Formula & Symmetry & Case & Functional & Remark & Result \\
\hline
InGaZnO$_4$ (IGZO) & #10 & complex of N replacing O and a Ga antisite on the Zn site, Ga and Zn ordered in rows, charge +1, spin 1/2, on the O site with 2 Ga and 2 Zn at a mean 2.03 Å, about Cs symmetry, nucleus: O with 1 Ga at 1.91 Å and 3 In at 2.20 to 2.21 Å, 2.8 Å from the atom with the most spin & r2SCAN on HSE06 geometries & - & eQV_zz/h at the ¹⁷O nucleus -1.28 MHz; Voronoi spin population of the atom 0.030 electrons \\
the gas-phase reaction MoO2F2 + H2 → MoO2HF + HF & - & - & ωB97M-V//PBE0-D3(BJ) & not checked against measurements & enthalpy change of the reaction at 298 K 113.9 kJ/mol; Gibbs energy change on reaction at 298 K and 1 bar 105 kJ/mol; Gibbs energy change on reaction at 500 K and 1 bar 99 kJ/mol; Gibbs energy change on reaction at 700 K and 1 bar 94 kJ/mol \\
polar orthorhombic (Pca21) Hf$_{0.75}$Zr$_{0.25}$O$_2$ with Ba on 3.12% of the cation sites and compensating vacancies on 1.56% of the O sites & - & no applied stress, one SQS realization with cell contents Hf$_{23}$Zr$_8$BaO$_{63}$ & r2SCAN+rVV10 & - & average Z*$_{Born}$(Ba) 2.86 e; average Z*$_{Born}$(Hf) 5.22 e; average Z*$_{Born}$(Zr) 5.25 e; average Z*$_{Born}$(O) -2.62 e \\
TiO$_2$ in the rutile structure with Hf occupying 1 of the Ti sites in 8 formula units & - & (101) film coherently strained to MoO$_2$, space group P1 & r2SCAN+rVV10 & not checked against measurements; for one orientation of the dopants & mean titanium–ligand distance 1.953 Å; shortest Ti–ligand distance 1.856 Å; effective number of neighbours coordinating titanium 5.4; largest Ti displacement magnitude u$_{max}$ from ideal positions 0.23 Å; mean hafnium–ligand distance 2.079 Å; shortest Hf–ligand distance 2.052 Å \\
hydroxylated anatase TiO$_2$(001), OH_t density = 4.7 nm⁻² (t = terminal) & - & reaction O-TiCl3* + H2O → O-TiCl2(OH)* + HCl (co-reactant's ligand exchange; following O-H* + TiCl4 → O-TiCl3* + HCl; the grafted Ti is bonded to one O and one OH of the surface), lateral cell area of 1.28 nm² & r2SCAN+rVV10 & - & Bader charge of the reacting Cl atom at the transition state -0.72 e; Bader charge of the reacting O atom at the transition state -1.22 e; Bader charge of the reacting H atom at the transition state 0.62 e \\
O incorporated interstitially just under the mixed Ni–Si termination of NiSi(111) & - & axes b < a < c, 1.3 O atoms/nm², most stable site up to 2.15 Å deep & rev-vdW-DF2 & a host atom moved far off its site; metastable, as a structure with a displaced host atom lies over 1 eV lower & O height above the topmost atoms of the clean surface -2.33 Å; d$_{min}$(O–Si) 1.77 Å; d$_{min}$(O–Ni) 1.97 Å; Bader charge on O -1.52 e \\
gas-phase formation of Rh(CH$_3$)(CO)$_2$ and Al(CH$_3$)$_2$Cl from RhCl(CO)$_2$ and Al(CH$_3$)$_3$ via ligand exchange & - & - & CCSD(T)//ωB97X-D3(BJ) & not checked against measurements & ΔH of reaction at 298 K -34.7 kJ/mol \\
LiB (lithium monoboride) & #194 & - & PBEsol & not checked against measurements; the lattice has imaginary phonons at 295 K in one or more functionals & ballistic conductance per unit area across the (0001) plane 0.747 ×10¹⁵ S/m²; ballistic conductance per unit area across the (10-10) plane 0.219 ×10¹⁵ S/m²; ballistic conductance per unit area across the (11-20) plane 0.223 ×10¹⁵ S/m²; ballistic conductance per unit area across the (10-11) plane 0.563 ×10¹⁵ S/m²; ballistic conductance per area, mean over all planes 0.428 ×10¹⁵ S/m² \\
Σ59 (553)[1-10] symmetric tilt grain boundary in CsCl-type NiAl & - & - & PBEsol + Landauer transport & the same calculation in r2SCAN missed its lab check on pure metals' clean boundaries & resistance-area product 0.795 fΩ m²; mean electron reflection probability 45.9 %; areal Landauer conductance 0.5780 ×10¹⁵ S/m² \\
LaIr2As2 & P4/nmm & r2SCAN structure & HSE06 & - & ρ₀λ product along a (constant mean free path approximation) 17.8 ×10⁻¹⁶ Ω m²; product of bulk resistivity and electron mean free path for current along c, with constant mean free path 36.1 ×10⁻¹⁶ Ω m²; ratio λ/⟨σ⟩ of mean free path to direction-averaged conductivity (constant λ) 21.5 ×10⁻¹⁶ Ω m² \\
reaction [Sb(OH)$_3$] + NH$_2$OH ⇌ [Sb(NH$_2$OH)(OH)$_3$] in aqueous solution & - & ligand, in any protonation state: hydroxylamine & r2SCAN-D4/SMD//B3LYP-D4 with 12 explicit outer waters & not checked against measurements, and ωB97M-V/SMD's mean absolute error on binding constants is 1.8 log units & log K at 25 °C 1.1 \\
the gas-phase dissociative ionization e⁻ + GaMe(OiPr) → GaMe⁺ + OiPr + 2 e⁻ & - & - & PBE0-D3(BJ)//ωB97X-D3(BJ) & not checked against measurements & thermodynamic threshold energy at 0 K 10.03 eV \\
Sr-doped, O-deficient tetragonal ZrO$_2$ (P42/nmc) with Sr on 3.12% of cation sites and compensating vacancies on 1.56% of O sites & - & film constrained in plane to the (001) net of the polar phase, biaxially strained by -2%, own lowest-energy orientation, alloy modeled by one Zr$_{31}$SrO$_{63}$ SQS & r2SCAN+rVV10 & this method missed its lab check & average clamped static dielectric constant 47.7; out-of-plane static dielectric constant at fixed strain, with the fourfold axis along the film normal 21.5; smallest principal component of the clamped static dielectric tensor 21.4; middle principal static relative permittivity at fixed strain 53.7; largest principal static relative permittivity ε^S 68.0 \\
the gas-phase ion-pair formation e⁻ + ReOBr → ReO⁺ + Br⁻ + e⁻ & - & - & B2GP-PLYP-D3(BJ)//ωB97X-D3(BJ) & not checked against measurements; a ground state's spin is unsure & thermodynamic threshold energy at 0 K 9.76 eV \\
the reaction RuO2* → RuO* + O* on Ru(0001) precovered with 15.7 Si per nm² & - & 1.02 nm² cell & r2SCAN+rVV10//rev-vdW-DF2 & this method puts whole depositions too far uphill; the layer is metastable & reaction energy for separately adsorbed reactants and products -0.57 eV \\
bilayer van der Waals heterostructure of ZrSe$_2$ on GaSe with parallel AbbA BcA stacking & - & stacking sequence read from the bottom up, capital letters denote anions, lattice-matched by strain & HSE06 on r2SCAN+rVV10 geometries & not checked against measurements & valence band maximum at the Γ point with respect to the top-surface vacuum level -6.142 eV; layer-projected weight of the valence band maximum (VBM) on layer 1 from the bottom 0.00 %; layer-projected weight of the valence band maximum (VBM) on layer 2 from the bottom 100 %; E$_C$(M) − E$_{vac}$,top -5.036 eV; layer-projected weight of the conduction band minimum (CBM) on layer 1 from the bottom 1 %; layer-projected weight of the conduction band minimum (CBM) on layer 2 from the bottom 99 % \\
In-Ga-O in the amorphous phase (In:Ga at. ratio 3:1) & - & In atom (bonded to 6 O; 3.41 Å from the defect) at interstitial H (charge +1; as a hydroxyl; nearest metals Ga at 2.3 Å, In at 2.6 Å, In at 2.8 Å, In at 3.0 Å and In at 3.0 Å) & r2SCAN & not checked against measurements; a learned potential made the glass; without the cell's charged background, about 0.2 eV higher per unit of positive charge; with the core hole its sign may differ & In 1s binding energy shift in the initial-state approximation, relative to the In mean in the pristine film 0.20 eV; change in the atom's initial-state In 1s binding energy on introducing the defect 0.00 eV \\
reaction Ti(CH3CH(CH2)CH3)F3* → Ti(CH3C(CH2)CH3)F3* + H* on Al-terminated γ-TiAl(110) & - & - & rev-vdW-DF2 & this method missed its lab check; the barrier may be too low, as DFT didn't follow the whole path & activation energy from the adsorbed reactant 0.52 eV \\
gaseous SiMe3(NEtMe) & - & - & PBE0-D3(BJ) & - & d_Si-C (central atom-ligand bond) 1.878 Å; d_Si-N (central atom-ligand bond) 1.733 Å; IAO charge on the central Si 1.28 e; q$_{Bader}$(Si), central atom 2.93 e \\
C (carbon) & #227 & vacancy, N↑ − N↓ equivalent to 1 μB at q = +1 and 0 μB at q = 0 & r2SCAN & the spin is unsure; may be a broken-symmetry spin state & mass-weighted displacement ΔQ between charge states +1 and 0 0.31 amu^½ Å; maximum atomic displacement between charge states +1 and 0 0.03 Å \\
freestanding polar orthorhombic (Pmn2_1) HfO$_2$ (011) slab with 4 cation layers & - & indexing cell: 3.4 × 5.1 × 3.8 Å, surfaces: bare, face naming: by as-cut polarization & r2SCAN+rVV10 & not checked against measurements; the film left that phase as it relaxed, and what it became depends on the search & ⟨d$_M$–O⟩ for μ_2-O at the negative polar surface 1.98 Å; average Bader charge of O bonded to 2 cations at the negative polar face -1.22 e; ⟨d$_M$–O⟩ for μ_3-O at the negative polar surface 2.13 Å; average Bader charge of O bonded to 3 cations at the negative polar face -1.33 e; ⟨d$_M$–O⟩ for μ_4-O at the negative polar surface 2.19 Å; average Bader charge of O bonded to 4 cations at the negative polar face -1.36 e \\
Au adatom on a free-standing 1H-MoSe$_2$ monolayer with a V_Se2 column vacancy (top and bottom Se of the same column missing) & - & - & HSE06+rVV10 on r2SCAN+rVV10 geometries & not checked against measurements & penetration barrier through the sheet from the landing site 2.22 eV \\
reaction [Si(OH)$_4$] + C$_2$H$_5$NO$_2$ ⇌ [Si(C$_2$H$_4$NO$_2$)(OH)$_3$] + H$_2$O in aqueous solution & - & ligand, in any protonation state: glycinate & r2SCAN-D4/SMD//B3LYP-D4 with no outer waters & not checked against measurements, and ωB97M-V/SMD's mean absolute error on binding constants is 8.1 log units & log K at 25 °C -5.9 \\
monoclinic (P21/c) HfO2 with Gd on 6.25% of the cation sites and compensating vacancies on 1.56% of the O sites & - & clamped to the polar phase's (001) plane at -2% biaxial strain, in its own lowest orientation, one quasi-random Hf30Gd2O63 cell & PBEsol & not checked against measurements & average clamped static dielectric constant 17.2; static ε$_{zz}$ at fixed strain, z along the film normal, the long axis along z and the twofold axis normal to z 15.1; mean optical dielectric constant 4.93; smallest principal component of the clamped static dielectric tensor 14.7; middle principal static relative permittivity at fixed strain 18.0; largest principal static relative permittivity ε^S 18.9 \\